Computed values

compound  space group  theory  remark  result
Tl(0001) on Zr-ended CaZrO3(010) (orthorhombic perovskite structure)  -  r2SCAN+rVV10  this method failed a lab check: a work of adhesion's change between two substrates  work of separation (WoS) 0.600 J/m^2; interfacial work of adhesion (bounded above by 2γ of the metal) 0.596 J/m^2; contact angle θ 74.2 °
YScO<sub>3</sub>(110) (Pnma) deposited on BiVO<sub>4</sub>(010) (Pbcn)  -  r2SCAN+rVV10 with HSE06 band edges  -  valence band offset E<sub>v</sub>(YScO<sub>3</sub>) − E<sub>v</sub>(BiVO<sub>4</sub>) 0.194 eV; conduction band offset E<sub>c</sub>(YScO<sub>3</sub>) − E<sub>c</sub>(BiVO<sub>4</sub>) 2.95 eV
ZrO<sub>2</sub>(101) (P4<sub>2</sub>/nmc) deposited on ZrGeO<sub>4</sub>(112) (I4<sub>1</sub>/a), lattice match 2  -  r2SCAN+rVV10 with HSE06 band edges  -  valence band offset E<sub>v</sub>(ZrO<sub>2</sub>) − E<sub>v</sub>(ZrGeO<sub>4</sub>) -0.153 eV; conduction band offset E<sub>c</sub>(ZrO<sub>2</sub>) − E<sub>c</sub>(ZrGeO<sub>4</sub>) -0.283 eV
Mo on AlGaSb2(110)  -  r2SCAN with HSE06 band edges  this method failed a lab check: a barrier's change between two contacts on one III–V crystal; this method failed a lab check: a barrier's change between two nitrides or other such compounds on Si or Ge  electron Schottky barrier 0.306 eV; hole Schottky barrier 0.542 eV
Si/Si<sub>1−x</sub>Ge<sub>x</sub> (x = 0.9375) grown on Ge(001)  -  HSE06 + spin-orbit coupling  -  conduction band offset E<sub>c</sub>(Si<sub>0.0625</sub>Ge<sub>0.9375</sub>) − E<sub>c</sub>(Si) 0.773 eV; valence band offset E<sub>v</sub>(Si) − E<sub>v</sub>(Si<sub>0.0625</sub>Ge<sub>0.9375</sub>) -0.482 eV; calculated energy gap of Si 0.469 eV; calculated energy gap of Si<sub>0.0625</sub>Ge<sub>0.9375</sub> 0.760 eV
P4/nmm BiOF(001) on Pnma SrTa2O6(001)  -  r2SCAN+rVV10 with HSE06 band edges  -  valence band offset E<sub>v</sub>(BiOF) − E<sub>v</sub>(SrTa<sub>2</sub>O<sub>6</sub>) -0.0371 eV; conduction band offset E<sub>c</sub>(BiOF) − E<sub>c</sub>(SrTa<sub>2</sub>O<sub>6</sub>) -0.637 eV
MnIr(110) (P4/mmm)/CaCd<sub>2</sub>Sb<sub>2</sub>(0001) (P-3m1)  -  r2SCAN+rVV10  this method failed a lab check: work of separation  work of interfacial separation 2.19 J/m^2
R-3m RbTbS2(10-14) on R-3c AlF3(11-20)  -  r2SCAN+rVV10 with HSE06 band edges  4f levels left out  valence band offset E<sub>v</sub>(RbTbS<sub>2</sub>) − E<sub>v</sub>(AlF<sub>3</sub>) 6.49 eV; conduction band offset E<sub>c</sub>(RbTbS<sub>2</sub>) − E<sub>c</sub>(AlF<sub>3</sub>) -1.14 eV
Th<sub>2</sub>N<sub>2</sub>Te(101) (I4/mmm) deposited on Cu<sub>2</sub>CdSiSe<sub>4</sub>(010) (Pmn2<sub>1</sub>)  -  r2SCAN+rVV10 with HSE06 band edges  -  valence band offset E<sub>v</sub>(Th<sub>2</sub>N<sub>2</sub>Te) − E<sub>v</sub>(Cu<sub>2</sub>CdSiSe<sub>4</sub>) 0.453 eV; conduction band offset E<sub>c</sub>(Th<sub>2</sub>N<sub>2</sub>Te) − E<sub>c</sub>(Cu<sub>2</sub>CdSiSe<sub>4</sub>) 0.925 eV
Cr(111) (Im-3m) on V<sub>2</sub>O<sub>5</sub>(001) (P2<sub>1</sub>/m)  -  r2SCAN+rVV10 with HSE06 band edges  this method failed a lab check: a barrier's change between two metals on one substrate  electron Schottky barrier 0.285 eV; hole Schottky barrier 2.55 eV
HfN(100) (Fm-3m)/AgCd<sub>2</sub>GaS<sub>4</sub>(100) (Pmn2<sub>1</sub>)  -  r2SCAN+rVV10  -  shortest film–substrate distance 2.63 angstrom; interfacial dipole energy -2.33 eV
triclinic ZnH<sub>8</sub>C<sub>6</sub>O<sub>4</sub>  P-1  r2SCAN+rVV10  -  compression modulus 21 GPa
GaAs/In<sub>0.125</sub>Al<sub>0.5</sub>Ga<sub>0.375</sub>As<sub>0.6875</sub>P<sub>0.3125</sub> grown on GaAs(001)  -  HSE06 + spin-orbit coupling  -  conduction band offset E<sub>c</sub>(In<sub>0.125</sub>Al<sub>0.5</sub>Ga<sub>0.375</sub>As<sub>0.6875</sub>P<sub>0.3125</sub>) − E<sub>c</sub>(GaAs) 0.254 eV; valence band offset E<sub>v</sub>(GaAs) − E<sub>v</sub>(In<sub>0.125</sub>Al<sub>0.5</sub>Ga<sub>0.375</sub>As<sub>0.6875</sub>P<sub>0.3125</sub>) 0.406 eV; calculated energy gap of GaAs 1.30 eV; calculated energy gap of In<sub>0.125</sub>Al<sub>0.5</sub>Ga<sub>0.375</sub>As<sub>0.6875</sub>P<sub>0.3125</sub> 1.96 eV
YSe(100) (Fm-3m)/TaN(100) (Fm-3m)  -  r2SCAN+rVV10  -  work of interfacial separation 1.23 J/m^2; shortest film–substrate distance 2.43 angstrom; work function of YSe minus that of TaN -0.533 eV
K(110) (Im-3m)/GdGaO<sub>3</sub>(100) (Pnma)  -  r2SCAN+rVV10  -  shortest film–substrate distance 2.69 angstrom; interfacial dipole energy -0.789 eV
MgAl<sub>2</sub>O<sub>4</sub>(111) (Fd-3m) deposited on Ba<sub>5</sub>Nb<sub>4</sub>O<sub>15</sub>(0001) (P-3m1)  -  r2SCAN+rVV10 with HSE06 band edges  -  valence band offset E<sub>v</sub>(MgAl<sub>2</sub>O<sub>4</sub>) − E<sub>v</sub>(Ba<sub>5</sub>Nb<sub>4</sub>O<sub>15</sub>) 1.12 eV; conduction band offset E<sub>c</sub>(MgAl<sub>2</sub>O<sub>4</sub>) − E<sub>c</sub>(Ba<sub>5</sub>Nb<sub>4</sub>O<sub>15</sub>) 4.29 eV